First-principles data

Task: estimate the HSE12s+SOC result for monoclinic ordered Hf0.5Ti0.5Se2 in C2.
Answer: theoretical band gap 0.46 eV

Task: estimate the DFT-PBEsol result for Hf3FeIr2 in P4/mmm (+2.4% biaxial strain in the (001) plane) (remark: doubtful).
Answer: net magnetic moment 0.09 μB per atom

Task: estimate the DFT (r2SCAN) result for CdTaNi2 in P4/mmm.
Answer: elastic Debye temperature 305.9 K

Task: estimate the DFT (r2SCAN) result for tetragonal Co4SrBaP8 in P4/mmm.
Answer: reflectance at 589 nm 44.58 %, refractive index at 589 nm 3.032, extinction coefficient at 589 nm 2.372, refractive index at 193 nm 2.044 and extinction coefficient at 193 nm 1.707

Q: What does HSE06+D3(BJ) give for trigonal Sn2WTaS8 in P3m1?
A: The formation energy is -0.64 eV per atom.

Q: What does MS2 give for monoclinic Nb2Sr2O7 in C2/m (remark: doubtful: it includes the strain energy of another functional's geometry)?
A: The formation energy is -3.06 eV per atom.

Q: What does r²SCAN+SOC give for Pb2FeNbO6 in Fm-3m (remark: not the ground state)?
A: The net magnetic moment is 0.50 μB per atom.

Q: What does DFT-PBEsol give for orthorhombic Al4Ag5 in Immm (+1.2% isotropic strain within the (010) plane)?
A: The density of states within about 0.2 eV of the Fermi level is 0.354 states/eV per atom, the energy relative to the unstrained cell is 0.654 meV/atom and the mean in-plane stress, positive in tension is 0.682 GPa.